| Crystal | Case | Functional | Remark | Br-H bond length of the adsorbed species [angstrom] |
|---|---|---|---|---|
| HBr on Si-terminated C54 TiSi₂(111) with 8.8 preadsorbed Br atoms per nm² | 1.36 nm² surface supercell | rev-vdW-DF2 | the surface itself rearranges; an adsorbed state may be short-lived; the layer has a lower arrangement that the search missed; the search may have missed a lower arrangement of the layer; may include a further rebuilding of the surface; the layer is metastable | 1.45 |